LDA run on antipolar o-ZrO₂ (Pbca), clamped to the polar phase's (111) plane at -2% biaxial strain, in its own lowest orientation (remark: not checked against measurements) finished: film energy relative to the polar orthorhombic phase (Pca2_1) film = -18.9 meV per formula unit
r2SCAN-D4//PBE0-D3(BJ) run on gas-phase reaction Zn(acac)2(NCMe) → Zn(acac)2 + MeCN, NCMe: acetonitrile, acac: acetylacetonato (remark: not checked against measurements; a ligand is only loosely held) finished: enthalpy of bond dissociation at 298 K = 21.2 kJ mol⁻¹